{"formula": "isolated Sn adatom on a 1T-PtS2 monolayer", "xc": "DFT (PBEsol)", "remark": "the same calculation in r2SCAN+rVV10 missed its lab check on barriers", "E_a for hopping along the fast-diffusion direction [eV]": 0.066}
{"formula": "phosphorus adatom on ruthenium (10-10)", "xc": "DFT (PBEsol)", "remark": "the same calculation in r2SCAN+rVV10 missed its lab check on barriers", "E_a for hopping along the fast-diffusion direction [eV]": 0.680, "adatom migration barrier for hopping in the second most favorable direction [eV]": 1.246}
{"formula": "single Cl adatom on clean Si(100)-p(2×2) with buckled dimers", "xc": "r2SCAN+rVV10", "remark": "this method missed its lab check on barriers", "E_a for hopping along the fast-diffusion direction [eV]": 1.273, "adatom migration barrier for hopping in the second most favorable direction [eV]": 1.429}
{"formula": "a single Ni adatom on bare β-Mo2N(001)", "xc": "RPBE", "remark": "the same calculation in r2SCAN+rVV10 missed its lab check on barriers", "E_a for hopping along the fast-diffusion direction [eV]": 0.886, "adatom migration barrier for hopping in the second most favorable direction [eV]": 0.899}
{"formula": "adsorbed Os monomer on the clean (0001) surface of beta-Si3N4", "xc": "DFT (PBEsol)", "remark": "the same calculation in r2SCAN+rVV10 missed its lab check on barriers; the surface is metastable, as it has a lower form", "E_a for hopping along the fast-diffusion direction [eV]": 3.244}
{"formula": "a single Pb adatom on bare α-Al2O3(0001)", "xc": "DFT (PBEsol)", "remark": "the same calculation in r2SCAN+rVV10 missed its lab check on barriers", "E_a for hopping along the fast-diffusion direction [eV]": 0.283}
{"formula": "C adatom on bare InP(110)", "xc": "DFT (PBEsol)", "remark": "the same calculation in r2SCAN+rVV10 missed its lab check on barriers; the adatom is metastable, as it's lower once it enters or rearranges the surface; it may sink or react before it hops", "E_a for hopping along the fast-diffusion direction [eV]": 1.368}
{"formula": "zinc adatom on iridium (111)", "xc": "RPBE", "remark": "the same calculation in r2SCAN+rVV10 missed its lab check on barriers", "E_a for hopping along the fast-diffusion direction [eV]": 0.104}
{"formula": "single Au adatom on 3%-biaxially-tensile-strained monolayer WS2", "xc": "rev-vdW-DF2", "remark": "the same calculation in r2SCAN+rVV10 missed its lab check on barriers", "E_a for hopping along the fast-diffusion direction [eV]": 0.063}
{"formula": "a single O adatom on Rh(100)", "xc": "r2SCAN+rVV10", "remark": "this method missed its lab check on barriers; the program warned about an electronic state", "E_a for hopping along the fast-diffusion direction [eV]": 0.256}
{"formula": "fluorine adatom on aluminum (110)", "xc": "r2SCAN+rVV10", "remark": "this method missed its lab check on barriers", "E_a for hopping along the fast-diffusion direction [eV]": 0.244, "adatom migration barrier for hopping in the second most favorable direction [eV]": 0.560}
{"formula": "iron adatom on tungsten (100)", "xc": "r2SCAN+rVV10", "remark": "this method missed its lab check on barriers; the slab's magnetism may be an artefact", "E_a for hopping along the fast-diffusion direction [eV]": 1.187, "adatom migration barrier for hopping in the second most favorable direction [eV]": 1.236}
{"formula": "a single Co adatom on Mo(110) with Ta in a quarter of its top layer", "xc": "RPBE", "remark": "not checked against measurements; functionals disagree on its spin; the added element's arrangement is assumed", "E_a for hopping along the fast-diffusion direction [eV]": 0.611}
{"formula": "one Sn atom adsorbed on a monolayer of h-BN", "xc": "DFT (PBEsol)", "remark": "the same calculation in r2SCAN+rVV10 missed its lab check on barriers", "E_a for hopping along the fast-diffusion direction [eV]": 0.263}
{"formula": "isolated Mg adatom on a 1T-ZrS2 monolayer", "xc": "DFT (PBEsol)", "remark": "the same calculation in r2SCAN+rVV10 missed its lab check on barriers", "E_a for hopping along the fast-diffusion direction [eV]": 0.652}
{"formula": "tin adatom on magnesium (0001)", "xc": "DFT (PBEsol)", "remark": "the same calculation in r2SCAN+rVV10 missed its lab check on barriers", "E_a for hopping along the fast-diffusion direction [eV]": 0.058}
{"formula": "single Ti adatom on Ta(110) with both in-plane lattice constants reduced by 3%", "xc": "RPBE", "remark": "not checked against measurements; functionals disagree on its spin", "E_a for hopping along the fast-diffusion direction [eV]": 0.176}
{"formula": "lone tungsten atom on copper (111) carrying 25% of a monolayer of nitrogen", "xc": "r2SCAN+rVV10", "remark": "not checked against measurements; a lower route may have been missed; the adatom is metastable, as it's lower once it enters or rearranges the surface; it may sink or react before it hops; the added element's arrangement is assumed", "E_a for hopping along the fast-diffusion direction [eV]": 4.299}
{"formula": "a single O adatom on Pt(100)", "xc": "r2SCAN+rVV10", "remark": "this method missed its lab check on barriers", "E_a for hopping along the fast-diffusion direction [eV]": 0.281}
{"formula": "a single W adatom on Au(111) under 3% of biaxial compression", "xc": "DFT (PBEsol)", "remark": "not checked against measurements; the adatom is metastable, as it's lower once it enters or rearranges the surface", "E_a for hopping along the fast-diffusion direction [eV]": 0.093, "surface exchange barrier [eV]": 0.320}
{"formula": "Bi adatom on bare GaAs(110)", "xc": "DFT (PBEsol)", "remark": "the same calculation in r2SCAN+rVV10 missed its lab check on barriers", "E_a for hopping along the fast-diffusion direction [eV]": 0.289, "adatom migration barrier for hopping in the second most favorable direction [eV]": 1.134}